First-principles data

Calculations on the 13 non-hydroxyl O atoms (those within 4 Å of the defect) at interstitial H (charge -1; as a hydroxyl; nearest metals Ga at 2.4 Å, In at 2.4 Å, Ga at 2.6 Å, Ga at 2.7 Å and Ga at 3.3 Å) in amorphous indium gallium zinc oxide with an atomic ratio of In:Ga:Zn = 1:4:1 with r2SCAN meta-GGA (remark: not checked against measurements; a learned potential made the glass; metals trap two of the electrons, and in HSE06 such forms are almost never as stable as charge +1; includes a lasting rearrangement of the glass; without the cell's charged background, about 0.2 eV higher per unit of positive charge) yield a mean initial-state O 1s binding-energy shift (relative to the same atoms without the defect) of -0.05 eV.
Calculations on the 10 non-hydroxyl O atoms (those within 4 Å of the defect) at interstitial H (charge +1; as a hydroxyl; nearest metals Zn at 2.3 Å, Zn at 2.4 Å, Zn at 2.5 Å, Zn at 2.8 Å and Zn at 3.2 Å) in amorphous Ga-Zn oxide (Ga:Zn = 1:1) with r2SCAN meta-GGA (remark: not checked against measurements; a learned potential made the glass; without the cell's charged background, about 0.2 eV higher per unit of positive charge) yield a mean initial-state O 1s binding-energy shift (relative to the same atoms without the defect) of 0.18 eV.
With r2SCAN meta-GGA, we obtain for the 10 O atoms (those within 4 Å of the defect) at an O vacancy (charge +2; the missing O was bonded to 1 Ga and 2 Zn; nearest metals Zn at 2.1 Å, Ga at 2.5 Å, Zn at 2.5 Å, Ga at 2.6 Å and Ga at 3.7 Å) in amorphous Ga-Zn oxide (Ga:Zn = 1:2) (remark: not checked against measurements; a learned potential made the glass; without the cell's charged background, about 0.2 eV higher per unit of positive charge) a mean initial-state O 1s binding-energy shift (relative to the same atoms without the defect) of 0.15 eV.
With PBEsol on HSE06 geometries, we obtain for the model's 2 O atoms bonded to two Si and one Al in the amorphous Al2O3 in a stack of Si(001) with an overlayer of Al$_{2}$O$_{3}$ (remark: atoms' shifts narrowly missed their lab check; one small model of the interface) a mean initial-state O 1s binding-energy shift (relative to the mean line inside the amorphous Al2O3) of 1.53 eV, a lowest initial-state O 1s binding-energy shift (relative to the mean line inside the amorphous Al2O3) of 1.45 eV and a highest initial-state O 1s binding-energy shift (relative to the mean line inside the amorphous Al2O3) of 1.60 eV.
With r2SCAN meta-GGA, we obtain for the 12 non-hydroxyl O atoms (those within 4 Å of the defect) at interstitial H (charge -1; as a hydroxyl; nearest metals Ga at 2.5 Å, In at 2.8 Å, Zn at 2.8 Å, Zn at 3.2 Å and Ga at 3.3 Å) in amorphous In-Ga-Zn oxide (In:Ga:Zn = 3:1:2) (remark: not checked against measurements; a learned potential made the glass; it may ionize in a larger cell; metals trap two of the electrons, and in HSE06 such forms are almost never as stable as charge +1; without the cell's charged background, about 0.2 eV higher per unit of positive charge) a mean initial-state O 1s binding-energy shift (relative to the same atoms without the defect) of 0.06 eV.
With PBEsol on HSE06 geometries, we obtain for the model's 6 O atoms bonded to two Hf in the monoclinic HfO2 in a stack of (001)-oriented monoclinic HfO$_{2}$ on amorphous SiO$_{2}$ (remark: atoms' shifts narrowly missed their lab check; one small model of the interface) a mean initial-state O 1s binding-energy shift (relative to the mean line inside the monoclinic HfO2) of -0.72 eV, a lowest initial-state O 1s binding-energy shift (relative to the mean line inside the monoclinic HfO2) of -0.88 eV and a highest initial-state O 1s binding-energy shift (relative to the mean line inside the monoclinic HfO2) of -0.54 eV.
Calculations on the model's 4 O atoms bonded to three Al and one Hf in the amorphous Al2O3 in a stack of amorphous HfO2 on amorphous Al2O3 with PBEsol on HSE06 geometries (remark: atoms' shifts narrowly missed their lab check; one small model of the interface; the band offset between the layers probably has the wrong sign) yield a mean initial-state O 1s binding-energy shift (relative to the mean line inside the amorphous HfO2) of -0.04 eV, a lowest initial-state O 1s binding-energy shift (relative to the mean line inside the amorphous HfO2) of -0.36 eV and a highest initial-state O 1s binding-energy shift (relative to the mean line inside the amorphous HfO2) of 0.32 eV.
Calculations on the 11 O atoms (those within 4 Å of the defect) at an O vacancy (charge 0; the missing O was bonded to 4 In; nearest metals In at 1.7 Å, In at 1.9 Å, In at 2.4 Å, In at 2.7 Å and In at 3.5 Å) in amorphous indium gallium zinc oxide with an atomic ratio of In:Ga:Zn = 4:1:1 with r2SCAN meta-GGA (remark: not checked against measurements; a learned potential made the glass) yield a mean initial-state O 1s binding-energy shift (relative to the same atoms without the defect) of 0.22 eV.
With r2SCAN meta-GGA, we obtain for the 13 non-hydroxyl O atoms (those within 4 Å of the defect) at interstitial H (charge +1; as a hydroxyl; nearest metals Zn at 2.4 Å, Zn at 2.5 Å, In at 2.7 Å, Ga at 2.7 Å and Zn at 2.8 Å) in melt-quenched amorphous InGaZnO$_{4}$ (quench rate 3 K/ps) (remark: not checked against measurements; a learned potential made the glass; includes a lasting rearrangement of the glass; without the cell's charged background, about 0.2 eV higher per unit of positive charge) a mean initial-state O 1s binding-energy shift (relative to the same atoms without the defect) of 0.02 eV.
Calculations on the 12 non-hydroxyl O atoms (those within 4 Å of the defect) at interstitial H (charge -1; as a hydroxyl; nearest metals Zn at 2.5 Å, Ga at 2.5 Å, In at 2.8 Å, Zn at 2.8 Å and In at 3.0 Å) in amorphous indium gallium zinc oxide with an atomic ratio of In:Ga:Zn = 2:2:1 with r2SCAN meta-GGA (remark: not checked against measurements; a learned potential made the glass; metals trap two of the electrons, and in HSE06 such forms are almost never as stable as charge +1; without the cell's charged background, about 0.2 eV higher per unit of positive charge) yield a mean initial-state O 1s binding-energy shift (relative to the same atoms without the defect) of -0.03 eV.
With r2SCAN meta-GGA, we obtain for the 10 non-hydroxyl O atoms (those within 4 Å of the defect) at interstitial H (charge -1; as a hydroxyl; nearest metals Zn at 2.3 Å, Zn at 2.5 Å, Zn at 2.6 Å, In at 2.7 Å and Zn at 3.0 Å) in amorphous InZnO_x (In/Zn = 1/3) (remark: not checked against measurements; a learned potential made the glass; it may ionize in a larger cell; metals trap two of the electrons, and in HSE06 such forms are almost never as stable as charge +1; without the cell's charged background, about 0.2 eV higher per unit of positive charge) a mean initial-state O 1s binding-energy shift (relative to the same atoms without the defect) of -0.12 eV.
With r2SCAN meta-GGA, we obtain for the 13 O atoms (those within 4 Å of the defect) at interstitial H (charge -1; as H on metal; nearest metals In at 1.8 Å, In at 2.0 Å, In at 2.2 Å, In at 3.0 Å and In at 3.4 Å) in In$_{2}$O$_{3}$ in the amorphous state (remark: not checked against measurements; a learned potential made the glass; usually not the lowest form at this charge; includes a lasting rearrangement of the glass; without the cell's charged background, about 0.2 eV higher per unit of positive charge) a mean initial-state O 1s binding-energy shift (relative to the same atoms without the defect) of -0.11 eV.
Calculations on the 11 non-hydroxyl O atoms (those within 4 Å of the defect) at interstitial H (charge +1; as a hydroxyl; nearest metals In at 2.7 Å, In at 2.8 Å, In at 2.9 Å, In at 2.9 Å and In at 3.0 Å) in amorphous indium gallium zinc oxide with an atomic ratio of In:Ga:Zn = 2:3:1 with r2SCAN meta-GGA (remark: not checked against measurements; a learned potential made the glass; without the cell's charged background, about 0.2 eV higher per unit of positive charge) yield a mean initial-state O 1s binding-energy shift (relative to the same atoms without the defect) of 0.16 eV.
With r2SCAN meta-GGA, we obtain for the 12 O atoms (those within 4 Å of the defect) at an O vacancy (charge +2; the missing O was bonded to 2 Ga and 1 Zn; nearest metals Zn at 2.2 Å, Ga at 2.3 Å, Ga at 2.3 Å, Ga at 3.0 Å and Ga at 3.2 Å) in amorphous indium gallium zinc oxide with an atomic ratio of In:Ga:Zn = 1:2:1 (remark: not checked against measurements; a learned potential made the glass; without the cell's charged background, about 0.2 eV higher per unit of positive charge) a mean initial-state O 1s binding-energy shift (relative to the same atoms without the defect) of 0.35 eV.
With r2SCAN meta-GGA, we obtain for the 12 O atoms (those within 4 Å of the defect) at interstitial H (charge -1; as H on metal; nearest metals Zn at 1.6 Å, Zn at 1.7 Å, Zn at 2.4 Å, Zn at 2.6 Å and Zn at 3.1 Å) in amorphous InZnO_x (In/Zn = 1/5) (remark: not checked against measurements; a learned potential made the glass; usually not the lowest form at this charge; without the cell's charged background, about 0.2 eV higher per unit of positive charge) a mean initial-state O 1s binding-energy shift (relative to the same atoms without the defect) of -0.03 eV.
With r2SCAN meta-GGA, we obtain for the 11 non-hydroxyl O atoms (those within 4 Å of the defect) at interstitial H (charge +1; as a hydroxyl; nearest metals In at 2.7 Å, Ga at 2.7 Å, In at 2.7 Å, Ga at 2.8 Å and In at 2.9 Å) in amorphous In-Ga oxide (In:Ga = 1:1) (remark: not checked against measurements; a learned potential made the glass; includes a lasting rearrangement of the glass; without the cell's charged background, about 0.2 eV higher per unit of positive charge) a mean initial-state O 1s binding-energy shift (relative to the same atoms without the defect) of 0.12 eV.
Calculations on the 13 O atoms (those within 4 Å of the defect) at an O vacancy (charge 0; the missing O was bonded to 1 In and 2 Ga; nearest metals Ga at 1.6 Å, Ga at 1.7 Å, In at 2.2 Å, In at 3.3 Å and Ga at 3.5 Å) in amorphous InGaO_x (In/Ga = 1/2) with r2SCAN meta-GGA (remark: not checked against measurements; a learned potential made the glass) yield a mean initial-state O 1s binding-energy shift (relative to the same atoms without the defect) of -0.02 eV.
Calculations on the 11 O atoms (those within 4 Å of the defect) at an O vacancy holding one H (charge +1; as H on metal; the missing O was bonded to 1 In, 1 Ga and 1 Zn; nearest metals Ga at 1.8 Å, In at 2.0 Å, Zn at 2.8 Å, In at 3.4 Å and Zn at 3.7 Å) in amorphous In-Ga-Zn oxide (In:Ga:Zn = 5:1:6) with r2SCAN meta-GGA (remark: not checked against measurements; a learned potential made the glass; without the cell's charged background, about 0.2 eV higher per unit of positive charge) yield a mean initial-state O 1s binding-energy shift (relative to the same atoms without the defect) of 0.13 eV.
Calculations on the 11 O atoms (those within 4 Å of the defect) at an O vacancy (charge 0; the missing O was bonded to 4 Zn; nearest metals Zn at 1.5 Å, Zn at 1.8 Å, Zn at 1.9 Å, Zn at 2.8 Å and Zn at 3.3 Å) in amorphous indium gallium zinc oxide with an atomic ratio of In:Ga:Zn = 1:1:4 with r2SCAN meta-GGA (remark: not checked against measurements; a learned potential made the glass) yield a mean initial-state O 1s binding-energy shift (relative to the same atoms without the defect) of 0.11 eV.
With r2SCAN meta-GGA, we obtain for the 11 O atoms (those within 4 Å of the defect) at an O vacancy holding one H (charge +1; as H on metal; the missing O was bonded to 4 In; nearest metals In at 2.1 Å, In at 2.2 Å, In at 2.2 Å, In at 2.4 Å and Zn at 3.5 Å) in amorphous InZnO_x (In/Zn = 1/1) (remark: not checked against measurements; a learned potential made the glass; without the cell's charged background, about 0.2 eV higher per unit of positive charge) a mean initial-state O 1s binding-energy shift (relative to the same atoms without the defect) of 0.11 eV.
With PBEsol on HSE06+D3(BJ) geometries, we obtain for the model's 54 O atoms bonded to three Hf in the amorphous HfO2 in a stack of amorphous HfO$_{2}$ on single-layer MoS$_{2}$ (remark: atoms' shifts narrowly missed their lab check; one small model of the interface) a mean initial-state O 1s binding-energy shift (relative to the mean line inside the amorphous HfO2) of -0.11 eV, a lowest initial-state O 1s binding-energy shift (relative to the mean line inside the amorphous HfO2) of -0.62 eV and a highest initial-state O 1s binding-energy shift (relative to the mean line inside the amorphous HfO2) of 0.32 eV.
Calculations on the 10 O atoms (those within 4 Å of the defect) at interstitial H (charge -1; as H on metal; nearest metals Zn at 1.6 Å, Zn at 1.8 Å, Zn at 1.9 Å, Zn at 3.3 Å and Zn at 3.4 Å) in amorphous Ga-Zn oxide (Ga:Zn = 1:5) with r2SCAN meta-GGA (remark: not checked against measurements; a learned potential made the glass; usually not the lowest form at this charge; without the cell's charged background, about 0.2 eV higher per unit of positive charge) yield a mean initial-state O 1s binding-energy shift (relative to the same atoms without the defect) of -0.21 eV.
With PBEsol on HSE06 geometries, we obtain for the model's 9 O atoms bonded to two Hf and one Si in the amorphous HfO2 in a stack of HfO$_{2}$ on SiO$_{2}$/Si(001) (remark: atoms' shifts narrowly missed their lab check; one small model of the interface; includes this model's interface dipole) a mean initial-state O 1s binding-energy shift (relative to the mean line inside the amorphous SiO2 on the channel's upper face) of 0.19 eV, a lowest initial-state O 1s binding-energy shift (relative to the mean line inside the amorphous SiO2 on the channel's upper face) of -0.25 eV and a highest initial-state O 1s binding-energy shift (relative to the mean line inside the amorphous SiO2 on the channel's upper face) of 0.42 eV.
Calculations on the 11 non-hydroxyl O atoms (those within 4 Å of the defect) at interstitial H (charge -1; as a hydroxyl; nearest metals Ga at 2.4 Å, In at 2.5 Å, In at 2.6 Å, Zn at 2.7 Å and In at 3.0 Å) in amorphous indium gallium zinc oxide with an atomic ratio of In:Ga:Zn = 2:1:1 with r2SCAN meta-GGA (remark: not checked against measurements; a learned potential made the glass; it may ionize in a larger cell; metals trap two of the electrons, and in HSE06 such forms are almost never as stable as charge +1; without the cell's charged background, about 0.2 eV higher per unit of positive charge) yield a mean initial-state O 1s binding-energy shift (relative to the same atoms without the defect) of -0.19 eV.